{"compound": "cubic aluminum phosphide", "space_group": "F-43m", "system": "tensile loading in the [110] direction, uniaxial stress state", "method": "r²SCAN", "distance between the Al-P neighbours that the load stretches most (at 27.5% tensile strain) [Å]": 2.638, "distance between the Al-P neighbours that the load stretches most (at 30% tensile strain) [Å]": 2.654}